Computed values

SbBr2Cl9(01-1) (space group No. 2) was studied in r2SCAN+rVV10, where its surface energy equals 0.10 J/m².
Within r2SCAN meta-GGA, the (101) surface of LaYO3 (space group Ibca) is found to have a surface energy of 1.06 J/m².
gallium orthovanadate(100) (space group No. 82) was studied in r2SCAN meta-GGA, where its surface energy equals 0.66 J/m².
Within r2SCAN+U, molybdenum(III) fluoride(110) (space group No. 63) (remark: may be polar) is found to have a surface energy of 1.12 J/m².
CuNi2Li6N3(10-10) (space group No. 164) was studied in r2SCAN meta-GGA, where its surface energy equals 0.50 J/m².
TaMn3N4(331) (space group No. 215) was studied in r2SCAN meta-GGA, where its surface energy equals 1.80 J/m².
The (010) surface of As2TeSeS (space group Cc) was studied in r2SCAN+rVV10, where its surface energy equals 0.37 J/m².
Within r2SCAN+rVV10, Mn2Be2Zn9As2Te10(201) (space group No. 115) (remark: may be polar) is found to have a surface energy of 0.56 J/m².
Fe6MoTi2(01-12) (space group No. 166) was studied in r2SCAN meta-GGA, where its surface energy equals 2.59 J/m².
Within r2SCAN meta-GGA, the (0001) surface of Zr3Os3Si2B (space group P-62m) is found to have a surface energy of 2.68 J/m².
Within r2SCAN meta-GGA, ZnCo7(111) (space group No. 225) is found to have a surface energy of 2.10 J/m².
Ba2LiBrO6(331) (space group No. 225) was studied in r2SCAN meta-GGA (remark: may be polar), where its surface energy equals 0.93 J/m².
VTi3Li2N6(131) (space group No. 12) was studied in GGA-PBEsol, where its surface energy equals 1.05 J/m².
α-dimagnesium silicate(121) was studied in r2SCAN meta-GGA, where its surface energy equals 1.53 J/m².
Sn2Co4Ti2HfSb(132) (space group No. 44) was studied in GGA-PBEsol, where its surface energy equals 1.88 J/m².
The (111) surface of Na4PbO4 (space group Cmcm) was studied in r2SCAN meta-GGA, where its surface energy equals 0.59 J/m².
Within r2SCAN meta-GGA, the (10-10) surface of ZrTiMn3Si (space group P63mc) is found to have a surface energy of 2.04 J/m².
Within r2SCAN+rVV10, Sn7Cs7SbSe12(0001) (space group No. 146) is found to have a surface energy of 0.22 J/m².
Within r2SCAN meta-GGA, MgBeSe2O8(112) (space group No. 81) is found to have a surface energy of 0.52 J/m².
Within r2SCAN meta-GGA, RhCo7(111) (space group No. 225) is found to have a surface energy of 2.24 J/m².
PdNi4(001) (space group No. 139) was studied in r2SCAN+rVV10, where its surface energy equals 2.36 J/m².
Rb2SCl4(312) (space group No. 139) was studied in r2SCAN+rVV10, where its surface energy equals 0.21 J/m².
The (101) surface of LiBC (space group I41md) was studied in r2SCAN meta-GGA, where its surface energy equals 1.16 J/m².
Within r2SCAN meta-GGA, GaNi2As(001) (space group No. 31) (no spin) is found to have a surface energy of 1.36 J/m².
Within r2SCAN meta-GGA, the (110) surface of Fe2AsSe3 (space group Pm) is found to have a surface energy of 0.66 J/m².
Zn3Be3P4(211) (space group No. 215) was studied in r2SCAN meta-GGA, where its surface energy equals 0.05 J/m².
MnCsAs(001) (space group No. 129) was studied in r2SCAN+rVV10, where its surface energy equals 0.15 J/m².
Within r2SCAN meta-GGA, Mo2NaKO6(113) (space group No. 123) is found to have a surface energy of 1.27 J/m².
Within r2SCAN meta-GGA, rhombohedral tetraboron carbide(21-31) is found to have a surface energy of 3.15 J/m².
Within r2SCAN meta-GGA, tetragonal monocalcium silicate perovskite(111) (space group No. 140) is found to have a surface energy of 0.88 J/m².
Fe5TaC(001) (space group No. 123) was studied in r2SCAN meta-GGA, where its surface energy equals 1.89 J/m².
The (110) surface of La2Th3 (space group Immm) was studied in r2SCAN+rVV10, where its surface energy equals 1.09 J/m².